{"compound": "MnMg2F6", "space_group": "No. 162", "method": "r2SCAN+DMFT at 600 K, paramagnetic", "largest equal-time local moment along one axis in DMFT [μB]": 4.94, "maximum persistent local magnetic moment along one axis in the paramagnetic state (DMFT) [μB]": 4.93, "paramagnetic DFT+DMFT gap [eV]": 7.2}
{"compound": "MnSnP2O8", "space_group": "No. 11", "method": "PBEsol+DMFT at 600 K, paramagnetic", "largest equal-time local moment along one axis in DMFT [μB]": 4.88, "maximum persistent local magnetic moment along one axis in the paramagnetic state (DMFT) [μB]": 4.86, "paramagnetic DFT+DMFT gap [eV]": 2.76}
{"compound": "Y3NiAlSe7", "space_group": "P63", "method": "r2SCAN+DMFT at 600 K, paramagnetic", "largest equal-time local moment along one axis in DMFT [μB]": 1.86, "maximum persistent local magnetic moment along one axis in the paramagnetic state (DMFT) [μB]": 1.80, "paramagnetic DFT+DMFT gap [eV]": 2.72}
{"compound": "V2Er2O7", "space_group": "No. 227", "method": "PBEsol+DMFT at 600 K, paramagnetic", "remark": "4f moments left out; 4f levels left out", "largest equal-time local moment along one axis in DMFT [μB]": 1.52, "maximum persistent local magnetic moment along one axis in the paramagnetic state (DMFT) [μB]": 0.99, "paramagnetic DFT+DMFT gap [eV]": 0.7}
{"compound": "CaMo2O4", "space_group": "Fd-3m", "method": "r2SCAN+DMFT at 600 K, paramagnetic", "largest equal-time local moment along one axis in DMFT [μB]": 2.87, "maximum persistent local magnetic moment along one axis in the paramagnetic state (DMFT) [μB]": 2.70, "paramagnetic DFT+DMFT gap [eV]": 1.3}
{"compound": "SrRuO4", "space_group": "I41/a", "method": "r2SCAN+DMFT at 600 K, paramagnetic", "largest equal-time local moment along one axis in DMFT [μB]": 1.94, "maximum persistent local magnetic moment along one axis in the paramagnetic state (DMFT) [μB]": 1.27}
{"compound": "Ge2V2O7", "space_group": "No. 15", "method": "r2SCAN+DMFT at 600 K, paramagnetic", "largest equal-time local moment along one axis in DMFT [μB]": 2.15, "maximum persistent local magnetic moment along one axis in the paramagnetic state (DMFT) [μB]": 1.96, "paramagnetic DFT+DMFT gap [eV]": 2.12}
{"compound": "Ca4MnO5", "space_group": "I4/m", "method": "PBEsol+DMFT at 600 K, paramagnetic", "largest equal-time local moment along one axis in DMFT [μB]": 4.88, "maximum persistent local magnetic moment along one axis in the paramagnetic state (DMFT) [μB]": 4.86, "paramagnetic DFT+DMFT gap [eV]": 4.55}